Simulation summary

r²SCAN predicts that V_O–F complex near the a-SiO₂/a-InGaZnO₄ interface (0.7 Å into the amorphous InGaZnO4 from interface 2) (remark: one site in one model; shallow levels aren't counted) has a stable charge across the gap of amorphous InGaZnO4 of 1 e.